{"compound": "AuInBi", "space_group": "P63mc", "method": "PET-OMat-S (machine-learned potential)", "bulk elastic modulus [GPa]": 51}
{"compound": "MgZnLa2Sn2", "space_group": "Immm", "method": "GGA-PBEsol", "remark": "doubtful: it relaxed to a cell whose proportions differ from the given one's by over 8%", "bulk elastic modulus [GPa]": 58}
{"compound": "Sc2Mn2CSi2", "space_group": "I4/mmm", "method": "GGA-PBEsol", "bulk elastic modulus [GPa]": 158}
{"compound": "Rb2SrSnTe4", "space_group": "I-42m", "method": "GGA-PBEsol", "bulk elastic modulus [GPa]": 16}
{"compound": "AlIn2N2Sb", "space_group": "Cm", "method": "r²SCAN", "bulk elastic modulus [GPa]": 98}
{"compound": "NbW2Pt2Si6", "space_group": "Cm", "method": "PET-OMAD-S (machine-learned potential)", "bulk elastic modulus [GPa]": 197}
{"compound": "In2HfSiO7", "space_group": "Cm", "method": "GGA-PBEsol", "bulk elastic modulus [GPa]": 123}
{"compound": "MoIr2Co", "space_group": "I4/mmm", "method": "GGA-PBEsol", "bulk elastic modulus [GPa]": 315}
{"compound": "InGaS2Se", "space_group": "Cm", "method": "PET-OMat-S+D3(BJ) (machine-learned potential)", "bulk elastic modulus [GPa]": 32}
{"compound": "Mg3CdPdPtCu6", "space_group": "R3m", "method": "PET-OMat-S (machine-learned potential)", "bulk elastic modulus [GPa]": 105}
{"compound": "Ta2V3Sn", "space_group": "P63/mmc", "method": "GGA-PBEsol", "bulk elastic modulus [GPa]": 193}
{"compound": "CaRuGa2", "space_group": "R-3m", "method": "PET-MAD-S 1.6 (machine-learned potential)", "bulk elastic modulus [GPa]": 73}
{"compound": "CoIrCu4In6", "space_group": "C2/m", "method": "GGA-PBEsol", "bulk elastic modulus [GPa]": 124}
{"compound": "Sc3Cu3SeS5", "space_group": "P31m", "method": "GGA-PBEsol", "bulk elastic modulus [GPa]": 93}
{"compound": "MnFe2Pt4Ni4", "space_group": "Immm", "method": "SevenNet-0 (machine-learned potential)", "bulk elastic modulus [GPa]": 177}
{"compound": "Ti4CoPd", "space_group": "P4/mmm", "method": "GGA-PBEsol", "bulk elastic modulus [GPa]": 157}
{"compound": "Cd5SSe2Te2", "space_group": "Cm", "method": "PET-MAD-S 1.6 (machine-learned potential)", "bulk elastic modulus [GPa]": 45}
{"compound": "Zn2GaPN4", "space_group": "Pmn21", "method": "HSE", "bulk elastic modulus [GPa]": 197}
{"compound": "Y2IrSi", "space_group": "Amm2", "method": "PET-OMat-S (machine-learned potential)", "bulk elastic modulus [GPa]": 93}
{"compound": "PtPd2Te6", "space_group": "R-3", "method": "GGA-PBEsol", "bulk elastic modulus [GPa]": 67}
{"compound": "NbW2Mo", "space_group": "Fm-3m", "method": "LDA", "bulk elastic modulus [GPa]": 294}
{"compound": "Pt7Au2", "space_group": "P-31m", "method": "GGA-PBEsol", "bulk elastic modulus [GPa]": 261}
{"compound": "NbV2C2", "space_group": "R-3m", "method": "GGA-PBEsol", "bulk elastic modulus [GPa]": 247}
{"compound": "ScIn2AlN4", "space_group": "R3m", "method": "GGA-PBEsol", "bulk elastic modulus [GPa]": 204}